Computed values

Q: What does HSE06 give for the (101) facet of Pt$_{5}$Zn [P4/mmm] (10.7 Å thin film)?
A: The E$_{vac}$ − E$_{F}$ is 4.95 eV.

Task: estimate the PBEsol result for the (110) facet of ordered Hf$_{0.5}$Zr$_{0.375}$Ti$_{0.125}$ [Pmn2$_{1}$] (10.6 Å thin film).
Answer: E$_{vac}$ − E$_{F}$ 3.67 eV

Task: estimate the LDA result for the (100) facet of NbW [P4/nmm] (11.3 Å thin film).
Answer: E$_{vac}$ − E$_{F}$ 4.80 eV

Task: estimate the SOGGA result for the (001) facet of Ag$_{2}$ZnF$_{5}$ [Cmcm] (10.6 Å thin film).
Answer: E$_{vac}$ − E$_{F}$ 6.87 eV

Task: estimate the SOGGA result for the (001) facet of B1 scandium monoarsenide (10.8 Å thin film).
Answer: E$_{vac}$ − E$_{F}$ 4.29 eV

Q: What does N12 give for the (10$\bar{1}$1) facet of Cu$_{3}$Si$_{2}$ [R$\bar{3}$m] (9.3 Å thin film)?
A: The E$_{vac}$ − E$_{F}$ is 4.32 eV.

Task: estimate the PBEsol result for the (110) facet of ScAu$_{2}$Zn [Fm$\bar{3}$m] (6.9 Å thin film).
Answer: E$_{vac}$ − E$_{F}$ 4.01 eV

Q: What does r2SCAN give for a film with its surfaces parallel to the (110) planes of MnCo$_{2}$Al (roughly 10 Å in thickness, outermost Al sites occupied by Si)?
A: The E$_{vac}$ − E$_{F}$ is 4.75 eV.

Q: What does r2SCAN give for the (110) facet of HfZrAg [P4/mmm] (6.8 Å thin film)?
A: The E$_{vac}$ − E$_{F}$ is 3.76 eV.

Q: What does HSE06 give for the (101) facet of V$_{8}$Sn [I4/mmm] (5.8 Å thin film)?
A: The E$_{vac}$ − E$_{F}$ is 3.75 eV.

Task: estimate the r2SCAN result for the (001) facet of FeCo$_{4}$Ni$_{7}$ [P$\bar{1}$] (12.0 Å thin film).
Answer: E$_{vac}$ − E$_{F}$ 5.00 eV

Task: estimate the HSEsol result for the (11-20) surface of Nb2W3Mo4 [P-3m1] (4.5 Å film).
Answer: E$_{vac}$ − E$_{F}$ 4.49 eV